compound, space group, case, functional, remark, result
the reaction Ti(CH3CH(CH3)O)4* → Ti(CH3CH(CH3)O)3(CH3C(CH3)O)* + H* on Si-terminated C54-TiSi2(111), -, -, RPBE//rev-vdW-DF2, "DFT didn't follow the whole path; the reactant is unbound in this method, so this means little", activation barrier from the adsorbed reactant 1.40 eV
hexagonal TaSi₂, P6₂22, "ruthenium diffusion via vacancies, substituting for Ta, as a complex with a vacant Ta site", optB86b-vdW on r²SCAN geometries, the same calculation in r2SCAN missed its lab check; an upper bound, activation energy of diffusion at a fixed vacancy concentration 5.35 eV
a shorted capacitor of tetragonal (P4mm) BaTiO3 (001) between Pt(001) electrodes, -, "17 cation planes thick, ending in TiO2, at -1% biaxial strain, fcc Pt strained to fit the film, abrupt single-domain model", LDA on r²SCAN+rVV10 geometries, "the same calculation in r2SCAN+rVV10 missed its lab check; sensitive to the k-mesh; carriers spilled into the film in r2SCAN+rVV10, so barriers and fields reflect a pinned band edge, not the interface; includes any change in the interface's bonding", change in the electron barrier on polarization switching (pointing away from the electrode minus toward it) 0.64 eV
ZnO in the NaCl (B1) structure containing 8.33% calcium on the metal sites, -, "σ = 0, single SQS configuration, Zn₄₄Ca₄O₄₈", r2SCAN, not checked against measurements, lattice constant a 4.312 Å